Simulation summary

Task: estimate the DFT-r2SCAN result for AlGaO6SiSr (space group P21/c).
Answer: bulk modulus 145 GPa

Task: estimate the r²SCAN+rVV10 result for Cs3F6OP (space group P4/mbm).
Answer: formation energy -2.56 eV/atom

Task: estimate the DFT-r2SCAN result for BaLa3W8Si8C4 (space group P4/mmm).
Answer: formation energy -0.35 eV/atom

Task: estimate the r²SCAN+rVV10 result for copper indium diselenide (space group Pmc21).
Answer: mean surface energy of the equilibrium shape 0.49 J/m², share of the equilibrium shape on its main form of face 37 %, flatness of the equilibrium shape 1.68, elongation of the equilibrium shape 1.23, sphericity of the equilibrium shape 0.87 and formation energy of a 5 nm particle -0.428 eV per atom